HSE06 on r2SCAN+rVV10 geometries predicts that Pca2₁ ZrO₂ with 6.25% Ti on the cation sites ((001) epitaxial film, -2% biaxial strain, alloy modeled by one Zr₃₀Ti₂O₆₄ SQS) (remark: not checked against measurements) has a computed band gap (counting any defect levels) of 4.73 eV.

r2SCAN + transition-state theory with r2SCAN vibrations gives V_MoV_Si in Mo₃Si (Pm-3n, no. 223) (remark: this method missed its lab check on diffusion in compounds) a log10 of the defect's own diffusion coefficient in cm²/s at 300 °C of -18.9.